Simulation summary

zinc-blende BP (F-43m), (110) surface, 8.0 Å film / PBEsol / surface energy γ 2.22 J/m²
Ti (#191), substitutional Hf impurity (Hf_Ti) (11-fold site), 11.1% Hf / WC / DOS near E_F (about ±0.4 eV) 1.152 states/eV per atom
GaS (R3m), sheet, 2 layers / PET-MAD-S 1.6+D3(BJ) (machine-learned potential) / cleavage energy E_cl 0.31 J/m²
ordered In0.2Ga0.8 (#125), (100) surface, 8.6 Å film / PBE (remark: doubtful: it includes the strain energy of another functional's geometry) / surface energy γ 0.42 J/m²